Simulation summary

Compound  Symmetry  System  Method  Lattice constant a [Å]  Lattice constant c [Å]  Density [g/cm³]  Mean distance to the nearest neighbour [Å]  Shortest distance from Fe to its first shell of neighbours [Å]  Longest distance from Fe to its first shell of neighbours [Å]
BiFeO4  I4_1/a  at p = 3 GPa  r²SCAN  5.073  11.12  7.630  1.835  1.753  1.753